Simulation summary

PW91 run on L10 MnGa (P4/mmm), (110) face, 9.4 Å slab finished: density of states N(E) averaged over approximately E_F ± 0.2 eV = 0.652 states/eV per atom, spin polarization near the Fermi level = -2.07 %, largest single-site spin moment (m_max) = 2.667 μ_B